MACE-MPA-0 (machine-learned potential) gives In₂CuLiSe₄ in I4̄2m, tetragonal a shear modulus (Hill average) of 16.23 GPa, a Young's modulus (Hill average) of 42.72 GPa, an elastic constant C11 of 50.93 GPa, an elastic constant C12 of 33.99 GPa, an elastic constant C13 of 31.83 GPa and an elastic constant C33 of 51.75 GPa.

PET-OMat-S (machine-learned potential) gives Fe14CoGa in Cmmm a shear modulus (Hill average) of 74.94 GPa, a Young's modulus (Hill average) of 191.2 GPa, a Poisson's ratio (Hill average) of 0.276, a longitudinal speed of sound in a polycrystal of 5.457 km/s, a transverse speed of sound in a polycrystal of 3.036 km/s and an elastic Debye temperature of 444.4 K.